Q: What does r2SCAN+rVV10 give for antipolar orthorhombic (Pbca) HfO2 with Se on 3.12% of the anion sites (stress-free, Hf32O62Se2 cell) (remark: not checked against measurements)?
A: The energy relative to the polar orthorhombic Pca2_1 phase is -23.3 meV per formula unit.